Computed values

r2SCAN meta-GGA gives CuTbAs2 (space group No. 129) a states at the Fermi level per eV per atom of its element (Tb 5d) of 0.15, a states at the Fermi level per eV per atom of its element (Cu 3d) of 0.10, a states at the Fermi level per eV per atom of its element (As 4s) of 0.024 and a states at the Fermi level per eV per atom of its element (As 4p) of 0.25. r2SCAN meta-GGA predicts that ScZr2Cu4Si4 (space group Immm) has a states at the Fermi level per eV per atom of its element (Sc 3d) of 0.75, a states at the Fermi level per eV per atom of its element (Zr 4d) of 0.83, a states at the Fermi level per eV per atom of its element (Cu 3d) of 0.084 and a states at the Fermi level per eV per atom of its element (Si 3p) of 0.14. r2SCAN meta-GGA gives Heusler SnNi2Lu (space group No. 225) a states at the Fermi level per eV per atom of its element (Lu 5d) of 0.44, a states at the Fermi level per eV per atom of its element (Lu 4f) of 0.002, a states at the Fermi level per eV per atom of its element (Ni 3d) of 0.68, a states at the Fermi level per eV per atom of its element (Sn 5s) of 0.024 and a states at the Fermi level per eV per atom of its element (Sn 5p) of 0.37. r2SCAN meta-GGA gives CuCo2La5 (space group No. 140) a states at the Fermi level per eV per atom of its element (La 5d) of 0.96, a states at the Fermi level per eV per atom of its element (La 4f) of 0.10, a states at the Fermi level per eV per atom of its element (Co 3d) of 0.52 and a states at the Fermi level per eV per atom of its element (Cu 3d) of 0.074. r2SCAN meta-GGA predicts that Ru2MoV3 (space group No. 123) has a states at the Fermi level per eV per atom of its element (V 3d) of 0.97, a states at the Fermi level per eV per atom of its element (Mo 4d) of 0.18 and a states at the Fermi level per eV per atom of its element (Ru 4d) of 0.46. r2SCAN meta-GGA gives Al2Ir3Sc (space group No. 123) a states at the Fermi level per eV per atom of its element (Sc 3d) of 0.38, a states at the Fermi level per eV per atom of its element (Ir 5d) of 0.32 and a states at the Fermi level per eV per atom of its element (Al 3p) of 0.10. r2SCAN meta-GGA predicts that GaAuPdMg (space group No. 47) has a states at the Fermi level per eV per atom of its element (Pd 4d) of 0.19, a states at the Fermi level per eV per atom of its element (Au 5d) of 0.077, a states at the Fermi level per eV per atom of its element (Ga 4s) of 0.10 and a states at the Fermi level per eV per atom of its element (Ga 4p) of 0.40. r2SCAN meta-GGA gives Fe6DyGe6 (space group No. 63) a states at the Fermi level per eV per atom of its element (Dy 5d) of 0.43, a states at the Fermi level per eV per atom of its element (Fe 3d) of 0.47, a states at the Fermi level per eV per atom of its element (Ge 4s) of 0.033 and a states at the Fermi level per eV per atom of its element (Ge 4p) of 0.15.